First-principles data

With DFT-HSE06, we obtain for Hf5Al (space group Cmmm) (remark: without LO-TO splitting) a highest optical phonon frequency at Γ of 237 cm⁻¹.

Calculations on trigonal VSnS₂Se₂ (space group P3̄m1) with r²SCAN+rVV10 (remark: without LO-TO splitting) yield a highest optical phonon frequency at Γ of 372 cm⁻¹.

With DFT-PBEsol, we obtain for LiNbTe2 (space group P63/mmc) (remark: without LO-TO splitting) a highest optical phonon frequency at Γ of 341 cm⁻¹.

With BEEF-vdW, we obtain for hexagonal NiAl (space group P6₃/mmc) (remark: without LO-TO splitting) a highest optical phonon frequency at Γ of 303 cm⁻¹.

With r²SCAN+D3(BJ)-ATM, we obtain for Al2WO6 (space group P-31m) (-2.4% biaxial strain in the (0001) plane) (remark: without LO-TO splitting) a highest optical phonon frequency at Γ of 915 cm⁻¹.

With DFT-PBEsol, we obtain for monoclinic NbAsP (space group C2/m) (+3.6% shear, axes [001] and [010]) (remark: without LO-TO splitting) a highest optical phonon frequency at Γ of 376 cm⁻¹.

Calculations on tetragonal In₂GaAsSb₂ (space group P4̄m2) (at 4 gigapascals) with PET-MAD-S 1.6 (machine-learned potential) (remark: without LO-TO splitting) yield a highest optical phonon frequency at Γ of 239 cm⁻¹.

Calculations on monoclinic AuPbCl₃ (space group Pm) (with the lattice vectors of AgPbCl₃) with DFT-r2SCAN (remark: without LO-TO splitting) yield a highest optical phonon frequency at Γ of 328 cm⁻¹.

Calculations on orthorhombic CrP (space group Cmcm) with DFT-HSE06 (remark: without LO-TO splitting) yield a highest optical phonon frequency at Γ of 537 cm⁻¹.

With DFT-HSE06, we obtain for hexagonal AuCoS₂ (space group P6₃/mmc) (remark: without LO-TO splitting) a highest optical phonon frequency at Γ of 460 cm⁻¹.

Calculations on hexagonal CsMgBr₃ (space group P6₃/mmc) with DFT-PBEsol (remark: without LO-TO splitting) yield a highest optical phonon frequency at Γ of 329 cm⁻¹.

Calculations on cubic KBaHgBi (space group F4̄3m) with PET-MAD-S 1.6 (machine-learned potential) (remark: without LO-TO splitting) yield a highest optical phonon frequency at Γ of 115 cm⁻¹.

Calculations on tetragonal Mg₂ScPd₃ (space group P4/mmm) with PET-OMAD-S (machine-learned potential) (remark: without LO-TO splitting) yield a highest optical phonon frequency at Γ of 299 cm⁻¹.

With optB88-vdW, we obtain for tetragonal YOs₂Al₂B (space group P4/mmm) (remark: without LO-TO splitting) a highest optical phonon frequency at Γ of 631 cm⁻¹.

With DFT-r2SCAN, we obtain for hexagonal TiRu₃ (space group P6₃/mmc) (remark: without LO-TO splitting) a highest optical phonon frequency at Γ of 244 cm⁻¹.

Calculations on rhombohedral La₃Au₃SbAs₂H₃ (space group R3) with DFT-PBEsol (remark: without LO-TO splitting) yield a highest optical phonon frequency at Γ of 1259 cm⁻¹.

Calculations on cubic HfAgZn₂ (space group Fm3̄m) with DFT-HSE06 (remark: without LO-TO splitting) yield a highest optical phonon frequency at Γ of 184 cm⁻¹.

Calculations on orthorhombic ordered Cs₀.₅Li₀.₅S (space group Imm2) with DFT-PBEsol (remark: without LO-TO splitting) yield a highest optical phonon frequency at Γ of 485 cm⁻¹.

Calculations on orthorhombic CdZn₂Te₃ (space group C222₁) with DFT-PBEsol (remark: without LO-TO splitting) yield a highest optical phonon frequency at Γ of 186 cm⁻¹.

Calculations on Rb2TeO3 (space group P321) (-1.5% biaxial strain in the (0001) plane) with PET-OMAD-S (machine-learned potential) (remark: without LO-TO splitting) yield a highest optical phonon frequency at Γ of 739 cm⁻¹.

With N12, we obtain for ZnCd2C3N6 (space group C2/m) (at 16 GPa) (remark: without LO-TO splitting) a highest optical phonon frequency at Γ of 2244 cm⁻¹.

With DFT-PBEsol, we obtain for Mg2ZnCdSe4 (space group Cm) (+2% biaxial strain in the (010) plane) (remark: without LO-TO splitting) a highest optical phonon frequency at Γ of 284 cm⁻¹.

With DFT-PBEsol, we obtain for tetragonal Mg₂NaAlTe₄ (space group I4̄2m) (with the lattice vectors of Mg₂AgAlTe₄) (remark: without LO-TO splitting) a highest optical phonon frequency at Γ of 332 cm⁻¹.

With r²SCAN+D3(BJ)-ATM, we obtain for monoclinic ScNbO₄ (space group C2/m) (remark: without LO-TO splitting) a highest optical phonon frequency at Γ of 869 cm⁻¹.

Calculations on La2Zn2PSbO2 (space group P4mm) (+1.5% uniaxial strain along [100]) with DFT-PBEsol (remark: without LO-TO splitting) yield a highest optical phonon frequency at Γ of 412 cm⁻¹.

Calculations on monoclinic ZrMo₂O₈ (space group C2/c) (-0.8% uniaxial strain parallel to [010]) with DFT-PBEsol (remark: without LO-TO splitting) yield a highest optical phonon frequency at Γ of 1002 cm⁻¹.

Calculations on Cd2GeSiP4 (space group I-4) (at 3 GPa) with PET-OMat-S (machine-learned potential) (remark: without LO-TO splitting) yield a highest optical phonon frequency at Γ of 469 cm⁻¹.

Calculations on rhombohedral Be₂CdZn₂S₅ (space group R3m) (+3% biaxial strain in (112̄0), no Poisson relaxation) with DFT-PBEsol (remark: without LO-TO splitting) yield a highest optical phonon frequency at Γ of 585 cm⁻¹.

With DFT-PBEsol, we obtain for CSi4 (space group I-4m2) (remark: without LO-TO splitting) a highest optical phonon frequency at Γ of 627 cm⁻¹.

Calculations on Cs2ThPbSeS3 (space group Pm) with DFT-r2SCAN (remark: without LO-TO splitting) yield a highest optical phonon frequency at Γ of 272 cm⁻¹.

Calculations on tetragonal Ti₂Sn (space group I4/mmm) with rev-vdW-DF2 (remark: without LO-TO splitting) yield a highest optical phonon frequency at Γ of 253 cm⁻¹.

Calculations on triclinic SrYF₅ (space group P1̄) with PET-MAD-S 1.6 (machine-learned potential) (remark: without LO-TO splitting) yield a highest optical phonon frequency at Γ of 478 cm⁻¹.